First-principles data

formula & space group & functional & result & lab value \\
\hline
CsCuZnS2 & I-4m2 & DFT (r2SCAN) & optical dielectric constant 5.20 & - \\
Ca2BaPN & Cc, no. 9 & DFT (r2SCAN) & optical dielectric constant 6.88; min. optical phonon freq. (Γ point) 54 1/cm; highest optical phonon frequency for q → 0 including the nonanalytic term 447 1/cm; mean polar phonon frequency 145 1/cm & - \\
MoW2Cs6O12 & C2/m, no. 12 & DFT (r2SCAN) & optical dielectric constant 2.68; min. optical phonon freq. (Γ point) 33 1/cm; highest optical phonon frequency for q → 0 including the nonanalytic term 933 1/cm & - \\
BiSbS2I2 & Pmn21, no. 31 & DFT (r2SCAN) & optical dielectric constant 8.87 & - \\
Ti2SrBaN4 & P4mm, no. 99 & DFT (r2SCAN) & optical dielectric constant 7.46; min. optical phonon freq. (Γ point) 95 1/cm; highest optical phonon frequency for q → 0 including the nonanalytic term 836 1/cm; mean polar phonon frequency 169 1/cm & - \\
lanthanum metaborate & C2/c, no. 15 & DFT (r2SCAN) & optical dielectric constant 3.16; min. optical phonon freq. (Γ point) 106 1/cm; highest optical phonon frequency for q → 0 including the nonanalytic term 1552 1/cm & - \\
zinc orthosilicate phase II & - & DFT (r2SCAN) & optical dielectric constant 3.22; min. optical phonon freq. (Γ point) 104 1/cm; highest optical phonon frequency for q → 0 including the nonanalytic term 991 1/cm & - \\
molybdenum(IV) selenide & P63/mmc, no. 194 & HSE06+D3 & optical dielectric constant 13.32; min. optical phonon freq. (Γ point) 36 1/cm; highest optical phonon frequency for q → 0 including the nonanalytic term 378 1/cm & electronic permittivity 17.1 (2H, in the basal plane, infrared reflectivity) \\
La2KCsO4 & Pm, no. 6 & DFT (PBEsol) & optical dielectric constant 3.99; min. optical phonon freq. (Γ point) 48 1/cm; highest optical phonon frequency for q → 0 including the nonanalytic term 475 1/cm; lattice contribution to the static permittivity 16.1; mean polar phonon frequency 152 1/cm & - \\
KPb2Br5 & I4/mcm & DFT (r2SCAN) & optical dielectric constant 4.63 & - \\
CsSeCN & P4mm & DFT (r2SCAN) & optical dielectric constant 2.86 & - \\
nickel ditelluride & C2/c, no. 15 & DFT (r2SCAN) & optical dielectric constant 22.11 & - \\